Calculated properties

crystal & space group & method & result \\
\hline
Y₆PtSe₄ & Cmcm & r²SCAN & shortest Y–Se distance 2.81 angstrom; shortest Y–Pt distance 2.87 angstrom \\
Mn₂PaO₆ & I4/mmm & r2SCAN+U & ⟨q_Bader⟩(Mn) 1.91 e; ⟨q_Bader⟩(Pa) 3.07 e; ⟨q_Bader⟩(O) -1.15 e \\
ScRu₄Ga₃ & Pmmm & r²SCAN & (ρλ)_max (worst transport axis) 22.7 ×10⁻¹⁶ Ω m²; transport spin polarization 7 % \\
PdPt7Bi2As2 & I4/mmm & r²SCAN & average Bader volume of Pd 14.0 Å^3; average Bader volume of Pt 19.6 Å^3; average Bader volume of Bi 23.9 Å^3; average Bader volume of As 18.0 Å^3 \\
LiPuBr₃ & P2₁/m & r2SCAN+rVV10 & hole effective mass along b 1.5 m_e; hole effective mass m_h* at 3° from [001] 5.6 m_e; hole effective mass m_h* at 3° from the (100) normal 23 m_e \\
La₄YTe₇ & Cm & r2SCAN+rVV10 & electron occupation of the 5p subshell per tellurium atom 4.5; Te 5p-band center vs. E_F (occupied states) -3.33 eV \\
AcTeCl & P4/nmm & HSE & calculated E_g (direct) 1.61 eV; calculated band gap with SOC 1.24 eV; calculated smallest direct gap including spin–orbit coupling (SOC) 1.24 eV \\
Ni₂Ga & C2/m & r²SCAN & shortest Ni–Ga distance 2.42 angstrom; first-neighbor distance r(Ni–Ni) 2.46 angstrom \\